Pd₃Se₄ (R3̄m, #166), sulfur incorporated on the selenium sublattice (S_Se) (site 1 of 2), 1 in 16 by HSE06+D3(BJ) => substitutional energy 0.12 eV
Al₂In₅P₇ (P1, #1), silicon incorporated on the indium sublattice (Si_In) (site 2 of 5), 1 in 10 by WC (remark: doubtful: it includes the strain energy of another functional's geometry) => substitutional energy 0.85 eV
Nb3B2 (P4/mbm), Al substituting for Nb (6-fold site), 1 in 18 by hybrid DFT (HSE06) => substitutional energy 2.66 eV
PtCa₂Si (R3m, #160), aluminum incorporated on the platinum sublattice (Al_Pt), 1 in 7 by PET-OMat-S (machine-learned potential) => substitutional energy 1.72 eV
Ag₂Te₂Se (P1̄, #2), sulfur incorporated on the tellurium sublattice (S_Te), 1 in 14 by DFT (PBEsol) => substitutional energy -0.10 eV
TaAs (I4₁md, #109), antimony incorporated on the tantalum sublattice (Sb_Ta), 1 in 18 by hybrid DFT (HSE06) => substitutional energy 4.79 eV
hexagonal close-packed Ru, substitutional manganese (Mn_Ru), 1 in 36 by N12 (remark: doubtful: it includes the strain energy of another functional's geometry) => substitutional energy -0.03 eV
Zn₃Pt₁₂Nb (P4/mmm, #123), aluminum incorporated on the platinum sublattice (Al_Pt) (site 1 of 5), 1 in 24 by N12 (remark: doubtful: it includes the strain energy of another functional's geometry) => substitutional energy -0.27 eV
Ca₄Sr₄Ba₅ (P1̄, #2), yttrium incorporated on the strontium sublattice (Y_Sr), 1 in 8 by hybrid DFT (HSE06) => substitutional energy 0.81 eV
Al₂In₂PSb₃ (Pm, #6), silicon incorporated on the antimony sublattice (Si_Sb) (site 1 of 3), 1 in 12 by mBEEF (remark: doubtful: it includes the strain energy of another functional's geometry) => substitutional energy 0.80 eV
Ti5Ge2Bi (Fmmm), Zn substituting for Ge, 1 in 8 by r²SCAN+SOC (remark: doubtful: it includes the strain energy of another functional's geometry) => substitutional energy 1.62 eV
CdS (Cm, #8), mercury incorporated on the cadmium sublattice (Hg_Cd) (site 6 of 6), 1 in 18 by r²SCAN+rVV10 => substitutional energy 1.19 eV
W₂N₃ (P6₃/mmc, #194), phosphorus incorporated on the nitrogen sublattice (P_N) (3-fold site), 1 in 24 by rVV10 => substitutional energy -0.15 eV
BiKO₂ (C2/c, #15), tin incorporated on the bismuth sublattice (Sn_Bi), 1 in 8 by PET-OMat-S (machine-learned potential) => substitutional energy 0.15 eV
Al₂ZnSc₃ (P4/mmm, #123), gallium incorporated on the zinc sublattice (Ga_Zn), 1 in 4 by DFT (PBEsol) (remark: doubtful) => substitutional energy -0.53 eV
zinc-blende GaSb (F4̄3m, #216), copper incorporated on the gallium sublattice (Cu_Ga), 1 in 16 by DFT (PBEsol) (remark: doubtful: it includes the strain energy of another functional's geometry) => substitutional energy 1.01 eV
PtN2 (Pa-3), W substituting for Pt, 1 in 8 by r²SCAN-L => substitutional energy 0.76 eV
Fe2TiO5 (C2/c), Zr substituting for Ti, 1 in 4 by TM (remark: doubtful: it includes the strain energy of another functional's geometry) => substitutional energy -0.66 eV
YRu2Ga2B (P4/mmm), Ir substituting for Ru, 1 in 8 by PET-OMat-S (machine-learned potential) => substitutional energy -0.23 eV
silver thioaluminate (AgAlS2) (P3m1, no. 156), substitutional bismuth impurity at the aluminum site, 1 out of 9 by hybrid DFT (HSE06) (remark: doubtful: it includes the strain energy of another functional's geometry) => substitutional energy 2.98 eV
delta-Al₃Pd₂ (P3̄m1, #164), beryllium incorporated on the palladium sublattice (Be_Pd), 1 in 18 by DFT (PBEsol) => substitutional energy 2.15 eV
WMo9Ge4Si2 (P1), Sn substituting for Si (next to 10 Mo), 1 in 4 by r²SCAN+SOC (remark: doubtful: it includes the strain energy of another functional's geometry) => substitutional energy 1.87 eV
TaMoAs2 (P-3m1), Nb substituting for Mo, 1 in 9 by BLYP (remark: doubtful: it includes the strain energy of another functional's geometry) => substitutional energy -1.07 eV
Mo₃S₄ (R3̄, #148), chlorine incorporated on the sulfur sublattice (Cl_S) (3-fold site), 1 in 16 by DFT (r2SCAN) => substitutional energy -0.55 eV